Simulation summary

Compound	Space group	Case	Method	Remark	Result
gaseous SiCl2(NMe3)	-	name: dichloro(trimethylamine)silicon	binary-encounter-Bethe (BEB) theory on G0W0 levels//ωB97X-D3(BJ)	not checked against measurements	total electron impact ionisation cross-section at 70 eV 22.1 Å²; total electron impact ionisation cross-section at 100 eV 21.1 Å²; total electron impact ionisation cross-section at 200 eV 16.2 Å²; total electron impact ionisation cross-section at 500 eV 9.29 Å²; total electron impact ionisation cross-section at 1000 eV 5.57 Å²
TaN(001)/m-HfO2(001)/TaN(001) stack	-	Hf atom (bonded to 4 O at 2.01 to 2.10 Å, 1 H at 2.29 Å and 1 N at 2.43 Å; bonded to the added H; 2.5 Å into the monoclinic HfO2(001) from the electrode's outer plane) at interstitial H (1.8 Å into the monoclinic HfO2(001) from the electrode's outer plane) in a stack	r²SCAN ΔSCF	atoms' shifts narrowly missed their lab check; one small model of the interface; the stack has a lower, rebuilt form; a final state screened by an electron from the metal, up to 1 eV under the poorly screened one; the oxide's binding energies are probably too high	offset of the solid's Fermi-referenced Hf 4f binding energy from the vacuum-referenced Hf 4f ionization energy of gaseous HfF4 -7.86 eV
Ga vacancy containing 3 extra H near the interface of an amorphous SiO2 film on amorphous InGaZnO4	-	2.6 Å deep in a-InGaZnO4, measured from interface 1	r2SCAN	one site in one model; the defect moves or rebonds away from this site; includes a wider rearrangement of the stack; not checked against measurements	energy released on binding 3 free H atoms at constant charge +2 13.74 eV; E_bind(3 H) referenced to free atoms, positive for binding, at EF = EV of a-InGaZnO4 13.74 eV
wurtzite AlN	P63mc, hexagonal	Sc replacing Al adjacent to Ga replacing Al (Sc_Al–Ga_Al), net charge 0 e	r2SCAN	such values missed their lab check, which had only other elements	initial-state contribution to the Al 2p XPS binding-energy shift from the pristine crystal, averaged over 2 atoms 3.9 Å from the defect centre -0.01 eV; initial-state contribution to the Al 2p XPS binding-energy shift from the pristine crystal, averaged over 4 atoms 4.5 Å from the defect centre -0.03 eV; initial-state chemical shift of the aluminum 2p binding energy for one atom 6.2 Å from the centre of the defect, referenced to the perfect lattice 0.17 eV
zircon (ZrSiO4)	-	Si vacancy (V_Si), charge 0, spin 1, about C1 symmetry, nucleus: O with 2 Zr at 1.97 Å, 2.44 Å from the atom with the most spin	DD-PBE0 on HSE06 geometries	a lower, rearranged state exists; the state is in doubt	¹⁷O isotropic hyperfine coupling constant -4.88 MHz; A_dip(¹⁷O) (A∥ = A_iso + 2A_dip) -3.23 MHz; e²qQ/h for ¹⁷O -0.84 MHz; local spin population from Voronoi analysis 0.037 electrons
zinc-blende GaP	-	P vacancy adjacent to Mg replacing Ga (V_P–Mg_Ga), charge -1, spin 1/2, about Cs symmetry, nucleus: Ga with 3 P at 2.38 to 2.41 Å, with the most spin	PBEsol on HSE06 geometries	-	local spin population from Voronoi analysis 0.318 electrons
F-loss channel forming FeF(CO)2⁻ in DEA to gaseous FeF2(CO)2	-	-	CCSD(T)//ωB97X-D3(BJ)	not checked against measurements; a large triples correction	thermodynamic threshold (T = 0 K) 2.77 eV
Mg at the Ru(0001)/N-terminated wurtzite AlN(000-1) coincidence interface	-	interfacial solute density of one atom per 0.76 nm², 4:3 surface cells in coincidence at 30°, AlN side strained by 0.5% and 0.5%	PBEsol	the same calculation in r2SCAN missed its lab check; an idealized interface, with no sites tried inside the AlN	Rice-Wang ΔW_sep per solute, solute retained on the cleaved Ru surface (< 0 embrittling) -0.06 eV
substitutional Mg at the Co site 3.8 Å below the Co/Si-terminated CoSi2(110) surface	-	-	BEEF-vdW on rescaled rev-vdW-DF2 geometries	the same calculation in rev-vdW-DF2 missed its lab check on pure metals	incorporation energy of Mg in place of Co with respect to crystalline Mg and ferromagnetic crystalline Co 3.12 eV
OH-terminated α-cristobalite SiO2(101) with 4.9 single Si-OH groups per nm²	-	band of the symmetric C-H stretch of CH2 bonded to C and Zn (one mode per cell) at the reacting site after the step O-SiMe3* + ZnEt2 → O-ZnEt* + SiMe3Et (earlier: SiMe3(NMe2) binds at O-H and loses NMe2 as HNMe2), cell area 1.6 nm²	PBEsol	not checked against measurements; the product may have lower forms	out-of-plane IR intensity per cell 2.4 km/mol
P	Cmce	black-phosphorus-type structure, axes a < c < b	r²SCAN+rVV10	-	lattice parameter a 3.300 angstrom; length of lattice vector b 10.681 angstrom; c 4.464 angstrom
atomic P overlayer on the Al-Ru co-terminated (110) face of RuAl	-	surface cell area 1.01 nm²	optB88-vdW//rev-vdW-DF2	not checked against measurements	adsorbate formation energy averaged over the layer, 13.8 nm⁻², with chemical potentials set by PH3(g) and H2(g) -1.03 eV; adsorbate formation energy averaged over the layer, 15.8 nm⁻², with chemical potentials set by PH3(g) and H2(g) -0.82 eV
Hf(NEtMe)4 adsorbed on Si0.5Ge0.5(100), with OH on each dimer's Si and H on its Ge, on alternate sides of the row	-	coverage 0.41 × 10¹⁴ cm⁻², molecular state	ωB97M-V//r²SCAN+rVV10	not checked against measurements; one random arrangement of the alloy; at best metastable, as a reacted form is lower in r2SCAN+rVV10	adsorption energy E_ads (negative = exothermic) -1.05 eV
Cl on O's site in amorphous Ga-Zn oxide (Ga:Zn = 1:5)	-	at an O site originally bonded to Ga at 1.80 Å, Ga at 1.82 Å, Zn at 1.96 Å, Fermi level at the conduction band minimum, against ½Cl2 and ½O2	r2SCAN	a learned potential made the glass; not checked against measurements; one site in one model; includes a lasting rearrangement of the glass	E_form, charge state +1 1.27 eV
bare GaN(10-10)	-	C atom (in CH3Ga; bonded to 3 H and Ga) of reacted GaMe3 (split into CH3Ga (on Ga and N) and 2 × CH3 (on Ga)), coverage 1.01 per nm²	PBEsol ΔSCF on r²SCAN+rVV10 geometries	its lab check passed, but had no case like this; other products may be lower	C 1s binding energy (referenced to the vacuum level of the adsorbate-free surface, calibrated to one measured line) 289.81 eV
argutite (GeO2)	-	Ag replacing Ge (Ag_Ge), charge 0, spin 1/2, about D2h symmetry, nucleus: Ag with 6 O at 1.96 to 2.05 Å, part of the defect and with the most spin	HSE06	-	local spin population from Voronoi analysis 0.411 electrons; local s-channel spin population (PAW-sphere projection) -0.003 electrons; site-projected net spin of p character (PAW sphere) -0.006 electrons; atomic d spin population ρd (PAW sphere) 0.426 electrons; Nf↑ − Nf↓ in the atom's PAW sphere -0.001 electrons